InGaZnO4 in a low-density amorphous state at 4.75 g/cm³, O atom (bonded to 1 In and 2 Ga; 3.01 Å from the defect) at an O vacancy (charge +2; the missing O was bonded to 1 In and 2 Zn; nearest metals In at 2.3 Å, Zn at 2.5 Å, Zn at 2.8 Å, Ga at 3.2 Å and Ga at 3.4 Å)
functional: DFT-r2SCAN
remark: such values missed their lab check; a learned potential made the glass
¹⁷O quadrupole coupling C_Q (eQV_zz/h): -5.23 MHz
quadrupolar asymmetry: 0.58